The band of the Si-O stretch of OH bonded to Si (mixed with the motion of the slab's own bonds; bend of CH bonded to two C and Ir; one mode per cell) at the reacting site after the step O-H* + Ir(MeCp)(chd) → O-Ir(chd)* + MeCpH (chd = 1,3-cyclohexadiene) on α-cristobalite SiO2(101) with 4.9 single silanols per nm² (1.6 nm² cell) was studied in rev-vdW-DF2 (remark: not checked against measurements; the product may have lower forms), where its IR intensity per cell from the dynamic dipole normal to the surface equals 19 km/mol.